| crystal | system | functional | remark | result |
|---|---|---|---|---|
| a-In–Ga–Zn–O with cation ratio In:Ga:Zn = 5:1:6 | Ga atom (bonded to 4 O; to 5 O without the defect; 3.85 Å from the defect) at an O vacancy (charge 0; the missing O was bonded to 1 In and 3 Zn; nearest metals In at 1.5 Å, Zn at 1.5 Å, Zn at 2.4 Å, Zn at 2.9 Å and In at 3.5 Å) | r2SCAN | such values missed their lab check; a learned potential made the glass; it may ionize in a larger cell | nuclear quadrupole coupling constant C_Q of ⁷¹Ga 23.2 MHz; quadrupole asymmetry parameter η 0.89 |
| low-density amorphous structure of InGaZnO4 at 5.24 grams per cubic centimetre | Ga atom (bonded to 5 O at 1.84 to 2.13 Å), defect-free, quenched sample 2 | HSE06 on r2SCAN geometries | such values missed their lab check; a learned potential made the glass | nuclear quadrupole coupling constant C_Q of ⁷¹Ga -20.3 MHz |
| a-InGaO (In:Ga = 1:5) | Ga atom (bonded to 4 O at 1.83 to 1.88 Å) (the higher in coupling of 2 such), defect-free, quenched sample 1 | r2SCAN | such values missed their lab check; a learned potential made the glass | nuclear quadrupole coupling constant C_Q of ⁷¹Ga 22.6 MHz; quadrupole asymmetry parameter η 0.24 |
| amorphous In-Ga-Zn oxide (In:Ga:Zn = 2:2:1) | Ga atom (bonded to 5 O at 1.87 to 2.08 Å), defect-free, quenched sample 1 | r2SCAN | such values missed their lab check; a learned potential made the glass | nuclear quadrupole coupling constant C_Q of ⁷¹Ga 12.0 MHz; quadrupole asymmetry parameter η 0.89 |
| amorphous-phase Ga2O3 | Ga atom (bonded to 5 O at 1.83 to 2.02 Å), defect-free, quenched sample 2 | r2SCAN | such values missed their lab check; a learned potential made the glass | nuclear quadrupole coupling constant C_Q of ⁷¹Ga -16.5 MHz; quadrupole asymmetry parameter η 0.37 |
| amorphous In-Ga-Zn oxide (In:Ga:Zn = 1:3:2) | Ga atom (bonded to 5 O at 1.87 to 2.22 Å), defect-free, quenched sample 2 | r2SCAN with semicore states | such values missed their lab check; a learned potential made the glass | nuclear quadrupole coupling constant C_Q of ⁷¹Ga 42.2 MHz |
| amorphous In-Ga-Zn oxide (In:Ga:Zn = 1:4:1) | Ga atom (bonded to 4 O; 3.53 Å from the defect) at an O vacancy (charge +2; the missing O was bonded to 1 In and 2 Ga; nearest metals Ga at 2.4 Å, In at 2.5 Å, Ga at 2.9 Å, Ga at 2.9 Å and Ga at 3.3 Å) | HSE06 on r2SCAN geometries | such values missed their lab check; a learned potential made the glass | nuclear quadrupole coupling constant C_Q of ⁷¹Ga 21.8 MHz |
| amorphous In-Ga-Zn oxide (In:Ga:Zn = 2:1:2) | Ga atom (bonded to 4 O; 2.45 Å from the defect) at interstitial H (charge -1; as a hydroxyl; nearest metals Zn at 2.3 Å, Ga at 2.5 Å, Ga at 2.5 Å, Zn at 2.6 Å and Zn at 2.8 Å) | r2SCAN | such values missed their lab check; a learned potential made the glass; metals trap two of the electrons, and in HSE06 such forms are almost never as stable as charge +1 | nuclear quadrupole coupling constant C_Q of ⁷¹Ga 12.8 MHz; quadrupole asymmetry parameter η 0.32 |
| a-In–Ga–Zn–O with cation ratio In:Ga:Zn = 1:3:6 | Ga atom (bonded to 4 O at 1.79 to 1.91 Å), defect-free, quenched sample 4 | r2SCAN | such values missed their lab check; a learned potential made the glass | nuclear quadrupole coupling constant C_Q of ⁷¹Ga -18.1 MHz; quadrupole asymmetry parameter η 0.21 |
| a-In–Ga–Zn–O with cation ratio In:Ga:Zn = 3:2:1 | Ga atom (bonded to 5 O; to 4 O without the defect; 3.54 Å from the defect) at an O vacancy (charge +2; the missing O was bonded to 2 In and 2 Ga; nearest metals In at 2.2 Å, Ga at 2.2 Å, Ga at 2.3 Å, In at 2.4 Å and In at 3.0 Å) | HSE06 on r2SCAN geometries | such values missed their lab check; a learned potential made the glass; includes a lasting rearrangement of the glass | nuclear quadrupole coupling constant C_Q of ⁷¹Ga -21.6 MHz |
| a-InGaO (In:Ga = 1:1) | Ga atom (bonded to 4 O at 1.82 to 1.92 Å), defect-free, quenched sample 4 | r2SCAN with semicore states | such values missed their lab check; a learned potential made the glass | nuclear quadrupole coupling constant C_Q of ⁷¹Ga -12.0 MHz |
| a-In–Ga–Zn–O with cation ratio In:Ga:Zn = 3:1:2 | Ga atom (bonded to 4 O; 3.17 Å from the defect) at an O vacancy holding two H (charge 0; as two H on metals; the missing O was bonded to 2 In, 1 Ga and 1 Zn; nearest metals In at 2.1 Å, In at 2.1 Å, Ga at 2.3 Å, Zn at 2.8 Å and Ga at 3.3 Å) | HSE06 on r2SCAN geometries | such values missed their lab check; a learned potential made the glass; includes a lasting rearrangement of the glass | nuclear quadrupole coupling constant C_Q of ⁷¹Ga -15.6 MHz |
| amorphous Ga-Zn oxide (Ga:Zn = 1:5) | Ga atom (bonded to 4 O; 3.55 Å from the defect) at interstitial H (charge -1; as H on metal; nearest metals Zn at 1.6 Å, Zn at 1.8 Å, Zn at 1.9 Å, Zn at 3.3 Å and Zn at 3.4 Å) | LAK on r2SCAN geometries | such values missed their lab check; a learned potential made the glass; usually not the lowest form at this charge | nuclear quadrupole coupling constant C_Q of ⁷¹Ga -22.5 MHz |
| amorphous In-Ga-Zn oxide (In:Ga:Zn = 4:1:1) | Ga atom (bonded to 5 O; 2.77 Å from the defect) at interstitial H (charge -1; as a hydroxyl; nearest metals Ga at 2.5 Å, In at 2.6 Å, In at 2.7 Å, Ga at 2.8 Å and In at 3.1 Å) | r2SCAN | such values missed their lab check; a learned potential made the glass; metals trap two of the electrons, and in HSE06 such forms are almost never as stable as charge +1; includes a lasting rearrangement of the glass | nuclear quadrupole coupling constant C_Q of ⁷¹Ga 27.0 MHz; quadrupole asymmetry parameter η 0.23 |
| amorphous In-Ga-Zn oxide (In:Ga:Zn = 2:1:3) | Ga atom (neighbours O at 1.83, 1.85 and 1.85 Å; H at 1.68 Å; nearest metal In at 3.04 Å; 1.68 Å from the defect) at an O vacancy holding one H (charge +1; as H on metal; the missing O was bonded to 1 In, 1 Ga and 2 Zn; nearest metals Ga at 1.8 Å, Zn at 2.0 Å, Zn at 2.4 Å, In at 2.6 Å and Zn at 3.5 Å) | HSE06 on r2SCAN geometries | such values missed their lab check; a learned potential made the glass | nuclear quadrupole coupling constant C_Q of ⁷¹Ga -10.0 MHz; quadrupole asymmetry parameter η 0.53 |
| a-GaZnO (Ga:Zn = 5:1) | Ga atom (bonded to 5 O at 1.89 to 1.95 Å), defect-free, quenched sample 1 | r2SCAN with semicore states | such values missed their lab check; a learned potential made the glass | nuclear quadrupole coupling constant C_Q of ⁷¹Ga 16.7 MHz |
| a-GaZnO (Ga:Zn = 2:1) | Ga atom (bonded to 4 O; 3.55 Å from the defect) (the lower in coupling of 2 such) at an O vacancy holding two H (charge +2; as one H on metal and a hydroxyl; the missing O was bonded to 3 Ga; nearest metals Ga at 1.6 Å, Ga at 2.0 Å, Ga at 2.3 Å, Zn at 3.1 Å and Ga at 3.2 Å) | LAK on r2SCAN geometries | such values missed their lab check; a learned potential made the glass | nuclear quadrupole coupling constant C_Q of ⁷¹Ga -20.7 MHz |
| a-In–Ga–Zn–O with cation ratio In:Ga:Zn = 4:2:3 | Ga atom (bonded to 4 O; 3.83 Å from the defect) at an O vacancy (charge 0; the missing O was bonded to 2 In and 2 Ga; nearest metals Ga at 1.5 Å, Ga at 1.9 Å, In at 2.4 Å, In at 2.5 Å and Zn at 3.5 Å) | LAK on r2SCAN geometries | such values missed their lab check; a learned potential made the glass; it may ionize in a larger cell | nuclear quadrupole coupling constant C_Q of ⁷¹Ga -7.2 MHz |
| a-In–Ga–Zn–O with cation ratio In:Ga:Zn = 1:2:1 | Ga atom (bonded to 4 O; 2.85 Å from the defect) at an O vacancy holding two H (charge +2; as one H on metal and a hydroxyl; the missing O was bonded to 1 In, 2 Ga and 1 Zn; nearest metals Zn at 1.8 Å, In at 2.0 Å, Ga at 2.4 Å, Ga at 2.8 Å and Ga at 3.2 Å) | HSE06 on r2SCAN geometries | such values missed their lab check; a learned potential made the glass; includes a lasting rearrangement of the glass | nuclear quadrupole coupling constant C_Q of ⁷¹Ga 17.7 MHz |
| amorphous In-Ga-Zn oxide (In:Ga:Zn = 2:3:1) | Ga atom (neighbours O at 1.89, 1.90, 1.90 and 2.00 Å; H at 1.69 Å; nearest metal Ga at 2.87 Å; 1.69 Å from the defect) at an O vacancy holding one H (charge -1; as H on metal; the missing O was bonded to 1 In and 2 Ga; nearest metals Ga at 2.0 Å, In at 2.1 Å, Ga at 2.2 Å, Ga at 2.6 Å and Ga at 3.4 Å) | HSE06 on r2SCAN geometries | such values missed their lab check; a learned potential made the glass; it may ionize in a larger cell; metals trap two of the electrons, and in HSE06 such forms are almost never as stable as charge +1 | nuclear quadrupole coupling constant C_Q of ⁷¹Ga 18.5 MHz; quadrupole asymmetry parameter η 0.28 |
| a-InGaO (In:Ga = 2:1) | Ga atom (bonded to 4 O at 1.83 to 1.86 Å), defect-free, quenched sample 1 | HSE06 on r2SCAN geometries | such values missed their lab check; a learned potential made the glass | nuclear quadrupole coupling constant C_Q of ⁷¹Ga 26.7 MHz |
| a-In–Ga–Zn–O with cation ratio In:Ga:Zn = 1:1:4 | Ga atom (neighbours O at 1.82, 1.83 and 1.85 Å; H at 1.68 Å; nearest metal Zn at 2.91 Å; 1.68 Å from the defect) at an O vacancy holding one H (charge +1; as H on metal; the missing O was bonded to 1 Ga and 2 Zn; nearest metals Ga at 1.7 Å, Zn at 1.9 Å, Zn at 2.9 Å, Ga at 3.4 Å and Zn at 3.4 Å) | r2SCAN | such values missed their lab check; a learned potential made the glass; the sign means little, as η is near 1 | nuclear quadrupole coupling constant C_Q of ⁷¹Ga 10.0 MHz; quadrupole asymmetry parameter η 0.93 |
| a-In–Ga–Zn–O with cation ratio In:Ga:Zn = 2:1:1 | Ga atom (neighbours O at 1.83, 1.88 and 1.89 Å; H at 1.71 Å; nearest metal Zn at 2.63 Å; 1.71 Å from the defect) at an O vacancy holding two H (charge +2; as one H on metal and a hydroxyl; the missing O was bonded to 1 In, 1 Ga and 1 Zn; nearest metals Ga at 1.8 Å, Zn at 2.1 Å, In at 2.1 Å, Ga at 3.0 Å and Zn at 3.6 Å) | r2SCAN | such values missed their lab check; a learned potential made the glass; includes a lasting rearrangement of the glass | nuclear quadrupole coupling constant C_Q of ⁷¹Ga 18.9 MHz; quadrupole asymmetry parameter η 0.65 |
| a-In–Ga–Zn–O with cation ratio In:Ga:Zn = 5:1:3 | Ga atom (bonded to 4 O; 2.67 Å from the defect) at an O vacancy (charge +2; the missing O was bonded to 1 Ga and 2 Zn; nearest metals Zn at 2.4 Å, Zn at 2.5 Å, Ga at 2.7 Å, In at 2.9 Å and Ga at 3.4 Å) | r2SCAN | such values missed their lab check; a learned potential made the glass | nuclear quadrupole coupling constant C_Q of ⁷¹Ga 13.7 MHz; quadrupole asymmetry parameter η 0.83 |
| a-GaZnO (Ga:Zn = 1:1) | Ga atom (bonded to 4 O; 3.67 Å from the defect) at an O vacancy (charge +2; the missing O was bonded to 1 Ga and 3 Zn; nearest metals Ga at 2.1 Å, Zn at 2.2 Å, Zn at 2.2 Å, Zn at 2.2 Å and Ga at 3.0 Å) | LAK on r2SCAN geometries | such values missed their lab check; a learned potential made the glass; includes a lasting rearrangement of the glass | nuclear quadrupole coupling constant C_Q of ⁷¹Ga 21.5 MHz |
| a-InGaO (In:Ga = 1:2) | Ga atom (neighbours O at 1.84, 1.93, 1.94, 1.97 and 1.99 Å; nearest metal Ga at 3.02 Å; 2.48 Å from the defect) at interstitial H (charge +1; as a hydroxyl; nearest metals Ga at 2.5 Å, Ga at 2.5 Å, Ga at 2.7 Å, Ga at 3.3 Å and Ga at 3.5 Å) | r2SCAN | such values missed their lab check; a learned potential made the glass; the sign means little, as η is near 1 | nuclear quadrupole coupling constant C_Q of ⁷¹Ga -11.2 MHz; quadrupole asymmetry parameter η 0.94 |